First-principles data

Within PBEsol, CsRb₂AsF₆ (R3) is found to have a lowest optical-branch frequency at the BZ center (negative for an imaginary mode) of 56.62 cm^-1, an orientationally averaged electronic relative permittivity εr,∞ of 2.387, a static refractive index n(0) averaged over directions of 1.545 and a birefringence Δn (ne − no) of -0.025.
CaWO₄ (P2/c) (+0.8% (100) biaxial strain) was studied in r2SCAN, where its lowest optical-branch frequency at the BZ center (negative for an imaginary mode) equals 76.07 cm^-1, its orientationally averaged electronic relative permittivity εr,∞ equals 3.888 and its static refractive index n(0) averaged over directions equals 1.972. When unstrained CaWO4 (I41/a) is measured, the electronic permittivity is 3.5 (single crystal, along c). When unstrained CaWO4 (tetragonal, I41/a) is measured, the refractive index is 1.92 (anisotropic).